Computed values

| Crystal | Theory | Remark | Result | expt. |
|---|---|---|---|---|
| cubic PbTe(110) deposited on tetragonal CdSiAs2(110) | r2SCAN+rVV10 with HSE06 band edges | - | valence band offset Ev(PbTe) − Ev(CdSiAs2) 0.141 eV; conduction band offset Ec(PbTe) − Ec(CdSiAs2) -0.927 eV | - |
| cubic BeS(110) deposited on monoclinic Te2O5(001) | r2SCAN+rVV10 with HSE06 band edges | - | valence band offset Ev(BeS) − Ev(Te2O5) 1.88 eV; conduction band offset Ec(BeS) − Ec(Te2O5) 2.62 eV | - |
| F-43m ZnS(110) on Fm-3m MgSe(100), fit 2 | r2SCAN+rVV10 with HSE06 band edges | - | valence band offset Ev(ZnS) − Ev(MgSe) -0.456 eV; conduction band offset Ec(ZnS) − Ec(MgSe) 0.411 eV | - |
| cubic Xe(100) deposited on α-Mg3Sb2(10-11) | r2SCAN+rVV10 with HSE06 band edges | - | valence band offset Ev(Xe) − Ev(Mg3Sb2) -4.72 eV; conduction band offset Ec(Xe) − Ec(Mg3Sb2) 1.73 eV | - |
| orthorhombic LaInO3(001) deposited on cubic BaSnO3(110), lattice match 2 | r2SCAN+rVV10 with HSE06 band edges | - | valence band offset Ev(LaInO3) − Ev(BaSnO3) 0.728 eV; conduction band offset Ec(LaInO3) − Ec(BaSnO3) 2.49 eV | the interface of BaSnO3 with LaInO3 (perovskite): conduction band offset 1.6 eV (in size, approximate) |
| cubic KCl(100) deposited on orthorhombic K2PtS2(001) | r2SCAN+rVV10 with HSE06 band edges | - | valence band offset Ev(KCl) − Ev(K2PtS2) -3.35 eV; conduction band offset Ec(KCl) − Ec(K2PtS2) 0.834 eV | - |
| cubic NaF(100) deposited on orthorhombic MgSiN2(100) | r2SCAN+rVV10 with HSE06 band edges | - | valence band offset Ev(NaF) − Ev(MgSiN2) -4.93 eV; conduction band offset Ec(NaF) − Ec(MgSiN2) -1.69 eV | - |
| P63mc AlN(10-10) on Fm-3m MgO(100), fit 2 | r2SCAN+rVV10 with HSE06 band edges | - | valence band offset Ev(AlN) − Ev(MgO) 1.26 eV; conduction band offset Ec(AlN) − Ec(MgO) 0.211 eV | the interface of AlN with MgO: valence band offset 0.2 eV (AlN's edge is the higher, film, XPS), conduction band offset 1.5 eV (MgO's edge is the higher, film, XPS) |
| orthorhombic CaSO4(010) deposited on monoclinic ScTaO4(010) | r2SCAN+rVV10 with HSE06 band edges | - | valence band offset Ev(CaSO4) − Ev(ScTaO4) -0.624 eV; conduction band offset Ec(CaSO4) − Ec(ScTaO4) 1.80 eV | - |
| cubic AgCl(100) deposited on orthorhombic Bi2TeO5(100) | r2SCAN+rVV10 with HSE06 band edges | - | valence band offset Ev(AgCl) − Ev(Bi2TeO5) 0.536 eV; conduction band offset Ec(AgCl) − Ec(Bi2TeO5) -0.192 eV | - |
| Fm-3m K2SiF6(110) on R-3m RbNdO2(10-14) | r2SCAN+rVV10 with HSE06 band edges | 4f levels left out | valence band offset Ev(K2SiF6) − Ev(RbNdO2) -5.14 eV; conduction band offset Ec(K2SiF6) − Ec(RbNdO2) 0.277 eV | - |
| R-3c LaAlO3(10-14) on P3221 SiO2(10-10) | r2SCAN+rVV10 with HSE06 band edges | - | valence band offset Ev(LaAlO3) − Ev(SiO2) 1.77 eV; conduction band offset Ec(LaAlO3) − Ec(SiO2) -0.848 eV | the interface of SiO2 with LaAlO3: valence band offset 2.5 eV (LaAlO3's edge is the higher) |
| cubic NaF(100) deposited on orthorhombic InGaN2(010) [wurtzite (10-10)] | r2SCAN+rVV10 with HSE06 band edges | - | valence band offset Ev(NaF) − Ev(InGaN2) -4.49 eV; conduction band offset Ec(NaF) − Ec(InGaN2) 2.75 eV | - |
| α-SrTa2O6(100) deposited on perovskite CaSnO3(001) | r2SCAN+rVV10 with HSE06 band edges | - | valence band offset Ev(SrTa2O6) − Ev(CaSnO3) -0.191 eV; conduction band offset Ec(SrTa2O6) − Ec(CaSnO3) 0.404 eV | - |
| rock-salt LiI(100) deposited on tetragonal BaZrN2(001) | r2SCAN+rVV10 with HSE06 band edges | - | valence band offset Ev(LiI) − Ev(BaZrN2) 0.204 eV; conduction band offset Ec(LiI) − Ec(BaZrN2) 3.18 eV | - |
| Cmcm DyCl3(001) on Imma Zn2SnO4(100) [spinel (110)] | r2SCAN+rVV10 with HSE06 band edges | 4f levels left out | valence band offset Ev(DyCl3) − Ev(Zn2SnO4) -0.341 eV; conduction band offset Ec(DyCl3) − Ec(Zn2SnO4) 1.63 eV | - |
| cubic RbCl(100) deposited on cubic CsPbF3(110), lattice match 2 | r2SCAN+rVV10 with HSE06 band edges | - | valence band offset Ev(RbCl) − Ev(CsPbF3) -2.29 eV; conduction band offset Ec(RbCl) − Ec(CsPbF3) 1.24 eV | - |
| fluorite CaF2(111) deposited on monoclinic Zn2V2O7(110) | r2SCAN+rVV10 with HSE06 band edges | - | valence band offset Ev(CaF2) − Ev(Zn2V2O7) -2.39 eV; conduction band offset Ec(CaF2) − Ec(Zn2V2O7) 3.65 eV | - |
| wurtzite-derived Mg2PN3(100) deposited on chalcopyrite AgAlTe2(110) | r2SCAN+rVV10 with HSE06 band edges | - | valence band offset Ev(Mg2PN3) − Ev(AgAlTe2) -0.690 eV; conduction band offset Ec(Mg2PN3) − Ec(AgAlTe2) 2.50 eV | - |
| rhombohedral RbErO2(0001) deposited on tetragonal SnO2(101) | r2SCAN+rVV10 with HSE06 band edges | 4f levels left out | valence band offset Ev(RbErO2) − Ev(SnO2) 2.32 eV; conduction band offset Ec(RbErO2) − Ec(SnO2) 4.56 eV | - |
| cubic BaO(100) deposited on tetragonal Sr2ZnN2(001) | r2SCAN+rVV10 with HSE06 band edges | - | valence band offset Ev(BaO) − Ev(Sr2ZnN2) -1.58 eV; conduction band offset Ec(BaO) − Ec(Sr2ZnN2) 0.0252 eV | - |
| cubic BaTe(100) deposited on orthorhombic GeS(100), lattice match 2 | r2SCAN+rVV10 with HSE06 band edges | - | valence band offset Ev(BaTe) − Ev(GeS) 0.162 eV; conduction band offset Ec(BaTe) − Ec(GeS) 0.517 eV | - |
| hexagonal InN(10-10) deposited on hexagonal ZnO(11-20) | r2SCAN+rVV10 with HSE06 band edges | - | valence band offset Ev(InN) − Ev(ZnO) 0.949 eV; conduction band offset Ec(InN) − Ec(ZnO) -0.888 eV | the interface of InN with ZnO: valence band offset 0.82 eV (in size, (0001) face, photoemission), conduction band offset 1.85 eV (in size, (0001) face, photoemission) |
| cubic BaF2(111) deposited on cubic Si(111) | r2SCAN+rVV10 with HSE06 band edges | - | valence band offset Ev(BaF2) − Ev(Si) -6.17 eV | - |
| rock-salt MgO(100) deposited on tetragonal Pb2ZrTiO6(110) [perovskite (100)] | r2SCAN+rVV10 with HSE06 band edges | - | valence band offset Ev(MgO) − Ev(Pb2ZrTiO6) -0.680 eV | - |
| Fm-3m SrF2(110) on Cmcm CaPtO3(110) | r2SCAN+rVV10 with HSE06 band edges | - | valence band offset Ev(SrF2) − Ev(CaPtO3) -3.92 eV; conduction band offset Ec(SrF2) − Ec(CaPtO3) 2.04 eV | - |
| 4H-CdBr2(0001) [4H polytype] deposited on rhombohedral Sr2NI(0001) | r2SCAN+rVV10 with HSE06 band edges | - | valence band offset Ev(CdBr2) − Ev(Sr2NI) -1.81 eV; conduction band offset Ec(CdBr2) − Ec(Sr2NI) -0.725 eV | - |
| tetragonal ZrO2(100) deposited on cubic GaN(110) | r2SCAN+rVV10 with HSE06 band edges | - | valence band offset Ev(ZrO2) − Ev(GaN) -1.37 eV; conduction band offset Ec(ZrO2) − Ec(GaN) 1.32 eV | the interface of GaN with ZrO2: valence band offset 1 eV (GaN's edge is the higher, film, ZrO2 by atomic layer deposition, XPS), conduction band offset 1.2 eV (ZrO2's edge is the higher, film, ZrO2 by atomic layer deposition, XPS) |
| cubic NaF(100) deposited on cubic C(100) | r2SCAN+rVV10 with HSE06 band edges | - | valence band offset Ev(NaF) − Ev(C) -1.90 eV; conduction band offset Ec(NaF) − Ec(C) 1.63 eV | - |
| F-43m ZnSe(110) on P-3m1 BaMg2Sb2(0001), fit 2 | r2SCAN+rVV10 with HSE06 band edges | - | valence band offset Ev(ZnSe) − Ev(BaMg2Sb2) -1.05 eV; conduction band offset Ec(ZnSe) − Ec(BaMg2Sb2) 0.129 eV | - |
| R-3c Al2O3(0001) on R-3m BaSiF6(11-20) | r2SCAN+rVV10 with HSE06 band edges | - | valence band offset Ev(Al2O3) − Ev(BaSiF6) 1.83 eV; conduction band offset Ec(Al2O3) − Ec(BaSiF6) -0.287 eV | - |
| Pnma YScO3(001) on Fd-3m Co3O4(110) | r2SCAN+rVV10 with HSE06 band edges | - | valence band offset Ev(YScO3) − Ev(Co3O4) -0.997 eV; conduction band offset Ec(YScO3) − Ec(Co3O4) 2.11 eV | - |